DFT results

Task: estimate the LDA result for monoclinic Hf0.5Zr0.5O2, space group P21/c, doped with yttrium (12.5% of cation sites) and containing 3.12% compensating oxygen vacancies (+2% biaxial strain relative to the polar phase's (001) plane, lowest-energy orientation for this phase, one Hf14Zr14Y4O62 SQS cell) (remark: not checked against measurements).
Answer: εr^S (static, mean) 18.0, clamped out-of-plane static permittivity, with the long and twofold axes both in the film plane 20.1, mean optical dielectric constant 4.96, smallest principal static relative permittivity, strain-clamped 15.7, intermediate principal clamped static permittivity ε^S 18.2 and largest principal low-frequency dielectric constant, clamped (fixed strain) 20.1

Q: What does r2SCAN+rVV10 give for adsorbed GeBr4 on bare Cu(111) (coverage 1.14 per nm², reacted: split into GeBr2 (on Cu) and 2 × Br (on Cu), 2 Br-Ge bonds opened)?
A: The Bader net charge of the original adsorbate is -1.25 e and the work function change upon adsorption is -0.10 eV.

Q: What does TASK on r2SCAN geometries give for the IDB*-type inversion domain boundary on the (10-10) plane of GaN (space group P63mc, no. 186) (3% out-of-plane tensile strain, with work against the resulting constant stress counted in the energy, periodic array with 32 Å spacing) (remark: not checked against measurements; a shift away from the gap comes only from the repetition)?
A: The theoretical bandgap narrowing is -0.017 eV, the VBM shift relative to the perfect crystal is -0.006 eV and the ΔEc relative to the perfect crystal (positive = higher in energy) is 0.011 eV.

Q: What does r²SCAN give for an O atom (bonded to 1 In and 2 Ga; 3.79 Å from the defect) at an O vacancy holding two H (charge +2; as one H on metal and a hydroxyl; the missing O was bonded to 1 Ga and 2 Zn; nearest metals Ga at 2.1 Å, Zn at 2.2 Å, Zn at 2.5 Å, Zn at 3.3 Å and Ga at 3.9 Å) in low-density amorphous InGaZnO4 (5.53 g/cm³) (remark: not checked against measurements; a learned potential made the glass; without the cell's charged background, about 0.2 eV higher per unit of positive charge; with the core hole its sign may differ)?
A: The O 1s binding energy shift in the initial-state approximation, relative to the O mean in the pristine film is 0.50 eV and the initial-state oxygen 1s core-electron binding energy minus that of the same atom without the defect is 0.26 eV.

Q: What does transition-state theory on ωB97M-V//r2SCAN+rVV10 give for the reaction [C4H6O2]H* + RuO4 → [C4H6O2]ORuO2(OH)* at a full inhibitor layer of butanoic acid (bound by nPrCOOH + OH* → C4H7O2* + H2O; 0.7 per nm²) on SiOCH model surface of methylated a-SiO2 (2.8 Si-CH3/nm², 1.4 OH/nm²) (1.45 nm² supercell, gas pressure 10 Pa) (remark: not checked against measurements; its electronic state is in doubt; one patch of a glass that a learned potential made; the slab may have a lower form; with estimated vibrations)?
A: The activation energy for reaction out of the adsorbed state from the Arrhenius equation at 250 °C is 0.98 eV, the log k (base 10, k in s⁻¹) for the surface reaction from the adsorbed state at 250 °C is 2.7, the log10 of the reverse rate constant in s⁻¹ at 250 °C is -13.1 and the log10(forward TOF / s⁻¹) at 250 °C, without the back reaction is -5.4.

Task: estimate the RPBE at r2SCAN's lattice result for Ge on Al's site next to O on N's site in wurtzite AlN (space group P63mc) (charge -2, Cs symmetry).
Answer: average O–Al bond length (3 bonds of the defect O, 72-site supercell, single k-point) 1.812 angstrom

Q: What does PBEsol give for rutile TiO2 with 1 Al for Ti and 1 F for O in 8 formula units (lowest arrangement found, (101) film clamped to the lattice of RuO2, space group P1, the ideal rutile cell's axes) (remark: not checked against measurements; for one orientation of the dopants; undoped rutile TiO2 comes out much too soft; includes local shifts around the defects)?
A: The average polar displacement of Ti along a is 0.014 angstrom, the b component of the average Ti polar displacement is 0.014 angstrom, the avg. Ti polar shift ∥ c is 0.054 angstrom and the formal-charge ionic polarization is 9.8 μC/cm².

Task: estimate the HSE06+rVV10 on r2SCAN+rVV10 geometries result for single Hf atom on a freestanding h-BN sheet, one layer thick, with one N atom removed (remark: not checked against measurements; a trap on the path costs more to leave; from below, a trap on the path costs more to leave; the highest hop lies on one face, not in the crossing; leaving the opening costs more).
Answer: through-sheet diffusion barrier from above, starting at the landing site 2.00 eV and crossing barrier from the lower face to the upper face, with the landed adatom as initial state 2.00 eV

Q: What does rev-vdW-DF2 give for silver substituted for one aluminum atom 2.7 Å beneath the aluminum-terminated (110) surface of gamma TiAl (reference cell for Miller indices: 4 atoms) (remark: this method missed its lab check on pure metals)?
A: The substitution energy of Ag for Al relative to bulk Ag and bulk Al is 0.80 eV and the energy of the impurity at this site relative to the same kind of site 5.5 Å deep (negative means more stable here) is -0.07 eV.

Q: What does ωB97X-D3(BJ) give for gaseous BCl2(OH2)⁻ (singlet, in loosely held pieces, anion of: aquadichloroboron)?
A: The zero-point energy is 0.733 eV, the minimum harmonic frequency ω_min is 32 cm^-1 and the largest harmonic wavenumber is 3888 cm^-1.

Task: estimate the r2SCAN+rVV10 result for a free-standing (110) film of 8 cation layers cut from monoclinic (P21/c) HfO2 (with 3 HF taken up on each face per 38 Å² cell) (remark: not checked against measurements).
Answer: cation interlayer distance d_1,2, counted from the surface and averaged over the two sides of the slab 1.567 angstrom, cation interlayer distance d_2,3, counted from the surface and averaged over the two sides of the slab 2.057 angstrom, cation interlayer distance d_3,4, counted from the surface and averaged over the two sides of the slab 1.540 angstrom and cation interlayer distance d_4,5, counted from the surface and averaged over the two sides of the slab 2.079 angstrom

Q: What does r2SCAN + T-matrix and Boltzmann transport give for Cr at the Al position in sapphire (Al2O3) (neutral charge state, spin moment 3 μB, defect density 1×10²⁰ cm⁻³, orientationally averaged) (remark: this method missed its lab check; leaves out scattering by the defect's spin or reorientation)?
A: The lattice thermal conductivity κL at 200 K is 69.3 W/(m·K), the lattice thermal conductivity κL at 400 K is 25.9 W/(m·K) and the lattice thermal conductivity κL at 600 K is 16.6 W/(m·K).

Task: estimate the HSE06 result for the Cu interstitial in trigonal Te (space group P3121, no. 152) (remark: a lower state may be missing; this method missed its lab check).
Answer: maximum stable charge state 1 e and lowest stable charge state q 0.00 e

Task: estimate the r2SCAN+rVV10 result for an anatase cell of 8 TiO2 units in which indium replaces 2 of the titanium atoms and chlorine replaces 2 of the oxygen atoms (lowest-energy configuration found, relaxed to zero stress, space group Cm) (remark: not checked against measurements; the anatase cell is probably only metastable).
Answer: mean Ti–X distance (X = bonded atom) 1.892 angstrom, minimum Ti bond distance d_min 1.774 angstrom, effective coordination number (ECN) of titanium 4.7, maximum Ti displacement from the ideal position 0.58 angstrom, mean In–X distance (X = bonded atom) 2.147 angstrom and minimum In bond distance d_min 2.090 angstrom

Task: estimate the PBE0-D3(BJ)/SMD//B3LYP-D4 result for Si-N bond scission by aqueous NH3 in Si(NH2)2(OH)-NHSiH3 (a model cluster for Si3N4) (3 additional explicit H₂O, etchant at 1 mol L⁻¹, alternative pathway (associative) rather than the lowest found) (remark: this method missed its lab check; ωB97M-V's Si-N barriers are far below those from measured etch rates).
Answer: Gibbs free energy barrier at 25 °C (largest rise from the reactants or any preceding minimum) 93.5 kJ/mol

Task: estimate the DD-RSH-CAM result for the C interstitial in ordered Ge0.25Si0.75 (space group P-4m2, no. 115) (alloy with an ordered atomic arrangement) (remark: a lower state may be missing; this method missed its lab check on levels).
Answer: full width at half maximum of the emission band at room temperature for electron capture at charge +1 0.19 eV